With PBEsol, we obtain for spinel-type Li₂MoO₄ (window: 700 1400) a strongest Raman line between 700 and 1400 cm⁻¹ of 896 cm⁻¹, a scattering efficiency of the strongest Raman line between 700 and 1400 cm⁻¹ of 333.3 10⁻⁹ per cm and steradian, a scattering efficiency of all the Raman lines between 700 and 1400 cm⁻¹, longitudinal ones aside of 402.5 10⁻⁹ per cm and steradian, a share of the strongest Raman line between 700 and 1400 cm⁻¹ in the spectrum's area of 49 % and a highest vibration at Γ, without the longitudinal shift of 896 cm⁻¹.
With r2SCAN, we obtain for O7 V2 Zr1 (C2/c) (remark: with a line 81% as strong at 1001 cm⁻¹) a strongest Raman line between 700 and 1400 cm⁻¹ of 794 cm⁻¹.